First-principles data

1. C6H8O4 (P1, no. 1), at 4 GPa: HSE06+D3(BJ) (remark: doubtful) CBM effective mass 2.22 mₑ
2. Al6N5Sb (R3, no. 146): WC CBM effective mass 0.21 mₑ
3. indium oxide (In2O3) (C2/m, no. 12), -1.5% biaxial strain in the (001) plane: r²SCAN CBM effective mass 0.16 mₑ [observed: unstrained In2O3 (Ia-3): electron mass 0.3 m_e (crystalline)]
4. ordered Cd0.8Zn0.2S0.2Te0.8 (R3m, no. 160): r²SCAN CBM effective mass 0.11 mₑ